First-principles data

| compound | space group | method | result |
|---|---|---|---|
| NaAuSn | Pnma | r2SCAN | solar absorptance of a flat surface 40 %; LSPR quality factor −ε′/ε″ (λ = 633 nm) 0.18; R(633 nm) 59 %; T_vis (daylight, 10 nm thick film) 23 % |
| Ti2WAl | Fm-3m | r2SCAN | net magnetic moment μ 0.00 μ_B/atom |